Calculated properties

With PBEsol ΔSCF on r²SCAN+rVV10 geometries, we obtain for a surface Zn atom (bonded to 3 O, and to Cl of the adsorbate; level with the adsorbate-free surface's top heavy atom) beside reacted SiMe3Cl (split into C3H9Si (on O) and Cl (on Zn)) on clean wurtzite ZnO(10-10) (adsorbate coverage of 0.75 per nm²) (remark: its lab check passed, but had no case like this; other products may be lower) a Zn 2p3/2 binding energy shift relative to the substrate peak of 0.29 eV.